r²SCAN run on Rh3Ga2Al2 (R-3m, rhombohedral) finished: shortest Rh–Al distance = 2.52 Å, shortest Rh–Ga distance = 2.52 Å
r2SCAN+rVV10 run on RbSmGeS4 (P2_1/m, monoclinic) finished: shortest Ge–S distance = 2.18 Å, shortest Sm–S distance = 2.82 Å, shortest Rb–S distance = 3.26 Å